DFT results

With DFT-LDA, we obtain for Cs2CuInCl6 (P-3m1) a calculated E_gap of 1.00 eV.
Calculations on SbGaAlN3 (Cc) with vdW-DF2 yield a calculated lowest direct band-gap energy E_dir of 1.627 eV.
Calculations on W3Ag2 (Fmmm) (+2.4% (100) biaxial strain, out-of-plane dimension fixed) with DFT (PBEsol) yield a calculated E_gap of 0.00 eV.
Calculations on Cs2ZrCl3Br3 (R3m) (P = 3 GPa) with MACE-MPA-0 (machine-learned potential) yield a volume of 31.0 Å³ per atom.
Calculations on YScInN3 (P3m1) (+1.6% (10-10) biaxial strain, out-of-plane dimension fixed) with DFT (PBEsol) yield an average nearest-neighbor distance ⟨d_NN⟩ of 2.319 Å, a distance from indium to the closest atom in its first coordination shell of 2.337 Å and a maximum first-shell bond length around indium of 2.396 Å.
With DFT (PBE), we obtain for HfNbC2 (P4/mmm) a lowest zone-center optical phonon frequency (negative if imaginary) of 185.9 cm⁻¹.
With MACE-MPA-0 (machine-learned potential), we obtain for ZrSi3O8 (R3m) a formation energy per atom of -2.96 eV per atom.
With r2SCAN meta-GGA, we obtain for potassium metavanadate (KVO3) (Pbcm) a maximum site-projected spin moment of 0.000 Bohr magnetons.
With DFT (PBEsol), we obtain for Cr3MoO12 (I4mm) a ρ of 3.255 g/cc, an average nearest-neighbor distance ⟨d_NN⟩ of 1.688 Å, a lattice parameter along the a axis of 6.974 Å, a cell parameter along the c axis of 9.313 Å and a mean bond length between the Cr site and its 5 nearest neighbours of 1.738 Å.
Calculations on zinc silicon nitride (ZnSiN2) (P3m1) (ε_[0001] = +1%, uniaxial) with GW (G₀W₀@PBE) yield a calculated lowest direct band-gap energy E_dir of 1.690 eV.
With PET-OMat-S (machine-learned potential), we obtain for rhombohedral bismuth (R-3m) ([0001], [11-20] shear strain component = +1.5%) a strain energy E_s of 0.245 meV atom⁻¹ and a shear stress component of 0.126 GPa.
With DFT (PBE), we obtain for Y3InGa3AlN8 (Pm) (+2% uniaxial strain along [001]) a harmonic average of the effective mass of holes over crystal directions of 2.379 m_e, a strain energy E_s of 2.225 meV atom⁻¹ and a σ_uniaxial (tensile > 0) of 2.577 GPa.